{"formula": "Mn2Co4AlSn", "sg": "R-3m", "case": "(10-14) facet", "xc": "r2SCAN meta-GGA", "surface energy γ [J/m^2]": 1.96}
{"formula": "Ag3Zn3In", "sg": "I4mm", "case": "(103) facet", "xc": "r2SCAN meta-GGA", "surface energy γ [J/m^2]": 0.84}
{"formula": "Rb3Ge2Br7", "sg": "P21/c", "case": "(011) facet", "xc": "r²SCAN+rVV10", "surface energy γ [J/m^2]": 0.22}
{"formula": "CdSb2", "sg": "P21/c", "case": "(110) facet", "xc": "r²SCAN+rVV10", "surface energy γ [J/m^2]": 0.36}